DFT results

Crystal; Symmetry; Theory; Elastic stiffness constant C33 [GPa]; Elastic stiffness constant C44 [GPa]
Sr2SnBiP2; P4mm; PBE; 93.06; 14.51